DFT results

We ran DD-PBE0 on HSE06 geometries on a Ge substitutional on Si adjacent to a Sn substitutional on Si (Ge_Si–Sn_Si) in alpha-quartz silica in P3221 (charge -1, spin 1/2, about C1 symmetry) (remark: a lower, rearranged state exists) and found that its summed spin population Σρ(Ge) is 0.01 electrons, its summed spin population Σρ(O) is 0.55 electrons, its summed spin population Σρ(Si) is 0.01 electrons and its summed spin population Σρ(Sn) is 0.43 electrons.